Simulation summary

According to vdW-DF-C09, a neutral In vacancy (V(In)) in Mg₃Ni₂In₂ (space group R3̄m) (supercell size: 28 atoms, reference: pure elements) (remark: doubtful: it includes the strain energy of another functional's geometry) has a formation energy of 2.10 eV.